Calculated properties

According to HSE06 + transition-state theory with a kT/h prefactor, a Si dangling bond (backed by three O) near the interface of SiO2 on Si(001) (3.1 Å into the amorphous SiO2 from interface 1, total charge 0, reaction: Si• + HCl → Si-Cl + H) (remark: one path at one site in one model; not checked against measurements) has a log10 of the zero-point-energy-corrected forward reaction frequency in Hz (s⁻¹) at 125 °C of 8.1, a log10 of the zero-point-energy-corrected forward reaction frequency in Hz (s⁻¹) at 400 °C of 10.3, a base-10 logarithm of the reverse rate constant (s⁻¹) including zero-point energy at 125 °C of 1.7 and a base-10 logarithm of the reverse rate constant (s⁻¹) including zero-point energy at 400 °C of 6.5.
According to harmonic transition-state theory on r2SCAN+rVV10//rev-vdW-DF2, the reaction SiH(CH3)3* → Si(CH3)3* + H* on Mo(110) precovered with 2.3 (Cp) per nm² (1.75 nm² cell) (remark: the same calculation in rev-vdW-DF2 missed its lab check on clean surfaces' barriers; an adsorbed state may be short-lived; may be too fast, as any rise to the separated fragments isn't counted) has a log10(kf/s⁻¹) at 200 °C of 11.7, a log10(kf/s⁻¹) at 300 °C of 11.7 and a log10(kf/s⁻¹) at 400 °C of 11.7.
According to harmonic transition-state theory on rev-vdW-DF2, the reaction TaCp2* + H* → Ta(Cp)* + CpH* on Si-terminated TaSi2(10-12) (remark: this method missed its lab check on barriers; the saddle is only one stage's, and another may be higher; the barrier may be far too high, as the path may not begin at the reactant's lowest pose; DFT didn't follow the whole path) has a log10 of the site-normalized forward rate constant in s⁻¹ at unit coverages, 200 °C of 2.4, a log10 of the site-normalized forward rate constant in s⁻¹ at unit coverages, 300 °C of 4.3, a log10 of the site-normalized forward rate constant in s⁻¹ at unit coverages, 400 °C of 5.6 and a common logarithm of the rate constant of the back reaction in s⁻¹ per site, at 300 °C and unit coverages of -5.0.
According to ωB97X-D3(BJ), gaseous Mg(NHMe)(NEtMe)⁻ (doublet, anion of: (ethylmethylamido)(methylamido)magnesium) has a net atomic charge of magnesium in the Hirshfeld scheme of 0.10 e, a Hirshfeld charge on the N-methylamido ligand of -0.52 e, a NMeEt ligand charge (Hirshfeld) of -0.58 e, a net Hirshfeld spin population at the Mg site of 0.79, a Hirshfeld spin population on the methylamido ligand of 0.10 and a sum of Hirshfeld atomic spin populations over the ethylmethylamido ligand of 0.11.
According to r2SCAN meta-GGA, Ti_i diffusion in RhSi (space group Pnma, No. 62) (lattice parameters b < a < c) has a Bader atomic charge of titanium in the transition-state configuration of 1.32 e, a transition-state titanium magnetic moment of 0 μ_B, a V_rel (saddle point) of 23.0 Å^3, a d_min(Ti-Rh) at the TS of 2.29 Å and a d_min(Ti-Si) at the TS of 2.38 Å.
At the r2SCAN meta-GGA level, the Si vacancy near the interface of an Al2O3 layer on 4H-SiC(0001) (Al2O3/4H-SiC(0001) (Si face) interface 1, site in the 4H-SiC 3.3 Å from the interface, 4 C neighbours) (remark: one site in one model; the defect moves or rebonds away from this site; the same calculation in HSE06 missed its lab check) shows an Et − Ev (+2/+1), 4H-SiC of 0.99 eV and an Et − Ev (+1/-1), 4H-SiC of 1.46 eV.
At the ωB97X-D3(BJ) level, the gas-phase ligand exchange HfI4 + Al(N(CH3)2)3 → Hf(N(CH3)2)I3 + Al(N(CH3)2)2I shows a reacting Hf-I bond length in reactant 1 of 2.64 Å, a MBO of the reacting Hf–I bond in reactant 1 of 1.26, a q_Hirshfeld(Hf) in the first reactant of 0.39 e, a second reactant's reacting Al–N bond length of 1.78 Å, a Mayer bond order in reactant 2 of the Al–N bond involved in the reaction of 1.11 and an Al Hirshfeld charge (reactant 2) of 0.58 e.
According to r2SCAN+rVV10, a shorted FeCAP made of (001)-oriented Pca21 Hf0.5Zr0.5O2 and (111)-oriented, tantalum-terminated TaN electrodes (10 cation planes, ordered alloy model, TaN in the rock-salt structure strained to fit the film, abrupt interfaces with a single polar domain, P counted from cubic fluorite, plane numbering from the interface the polarization is directed away from) (remark: not checked against measurements; an electrode reconstructed) has a g(EF) for cation layer 1 of 0.25 per eV per cation, a g(EF) for cation layer 2 of 0.013 per eV per cation, a g(EF) for cation layer 3 of 0.0012 per eV per cation, a g(EF) for cation layer 4 of 0.00012 per eV per cation, a g(EF) for cation layer 5 of 9e-06 per eV per cation and a g(EF) for cation layer 6 of 4.1e-06 per eV per cation.
According to r2SCAN meta-GGA, an O atom (bonded to 2 In, 1 Ga and 1 Zn; 3.14 Å from the defect) at an O vacancy holding two H (charge 0; as two H on metals; the missing O was bonded to 1 In, 1 Ga and 2 Zn; nearest metals Zn at 1.9 Å, Zn at 2.0 Å, In at 2.2 Å, Ga at 2.3 Å and Ga at 3.6 Å) in In-Ga-Zn oxide (amorphous, 1:4:1 metal atomic ratio) (remark: not checked against measurements; a learned potential made the glass; includes a lasting rearrangement of the glass; with the core hole its sign may differ) has an initial-state O 1s binding energy relative to the average for oxygen in the defect-free film of 0.45 eV and an O 1s BE shift (initial state only, same atom, defective minus pristine) of -0.07 eV.
According to r2SCAN meta-GGA, Si at the fcc Cu Σ13 (510)[001] symmetric tilt boundary (1 solute atom per 0.98 nm²) (remark: not checked against measurements) has a surface binding energy of the solute relative to a substitutional site in bulk Cu, negative for binding, for the site inherited from the cleaved boundary of -0.41 eV.
At the r2SCAN+rVV10 level, the band of the O-H stretch of weakly hydrogen-bonded OH bonded to Hf and Si (one mode per cell) at the reacting site after the step O-HfCl3* + H → O-HfCl2* + HCl (earlier: HfCl4 binds at O-H and loses Cl as HCl) on α-cristobalite SiO2(101) with 4.9 single silanols per nm² (1.6 nm² cell) (remark: the product may have lower forms) shows an average length of the stretching bonds of 0.974 Å, a longitudinal interatomic force constant (Cartesian IFC) of the bond of 44.4 eV/Å² and a H-bond length d(H···O) of 2.24 Å.
According to r2SCAN meta-GGA, a Ga atom (bonded to 4 O; 2.59 Å from the defect) at interstitial H (charge -1; as H on metal; nearest metals Ga at 1.6 Å, Ga at 2.2 Å, Ga at 2.6 Å, In at 2.8 Å and Ga at 3.1 Å) in amorphous In-Ga oxide (In:Ga = 1:2) (remark: such values missed their lab check; a learned potential made the glass; usually not the lowest form at this charge) has a ⁷¹Ga C_Q of 20.0 MHz and an asymmetry ηQ of the quadrupole coupling tensor of 0.49.